We ran DFT (LDA) on BaSr₃Cl₄I₄ (I4mm) (remark: doubtful) and found that its CBM effective mass is 0.64 m0.
We ran HSE12s on MgSc₂SnN₄ (I4̄2m) and found that its CBM effective mass is 0.34 m0.
We ran GLLB-SC on BeCd₂Se₃ (P3m1) and found that its CBM effective mass is 0.14 m0.
When Cd₂Si₂AsN₃ (C2) is calculated with DFT (LDA) (remark: doubtful: the gap is so narrow that the bands may be inverted), the CBM effective mass is 0.15 m0.
When TlCaRhI6 (P312) is calculated with r²SCAN-L, the CBM effective mass is 0.89 m0.
We ran DFT-r2SCAN on K₂AgCuTe₂ (P6̄m2) and found that its CBM effective mass is 0.12 m0.
We ran DFT-HSE06 on Sc₂NbVO₇ (Cm) and found that its CBM effective mass is 1.26 m0.
We ran DFT-PBEsol on Fr₂KScI₆ (Fm3̄m) (remark: doubtful) and found that its CBM effective mass is 1.53 m0.
We ran DFT (LDA) on Ca₂HgO₃ (R3̄m) and found that its CBM effective mass is 0.77 m0.
We ran rSCAN on Pb₂HgSe₂Te (P3̄m1) (remark: doubtful: the gap is so narrow that the bands may be inverted) and found that its CBM effective mass is 0.18 m0.
When Cd₃MgS₃Te (P3m1) is calculated with HISS, the CBM effective mass is 0.19 m0.
When KLi6AsO6 (R-3m) is calculated with DFT-r2SCAN, the CBM effective mass is 0.52 m0.
We ran WC on BaSrTe2 (R3m) and found that its CBM effective mass is 0.45 m0.
When K₂PF₅ (I4mm) is calculated with DFT-HSE06, the CBM effective mass is 1.02 m0.
We ran DFT-r2SCAN on Mg₂Cd₂Se₃Te (Cm) and found that its CBM effective mass is 0.31 m0.
When BePb3S4 (C2/m) is calculated with GAM, the CBM effective mass is 0.33 m0.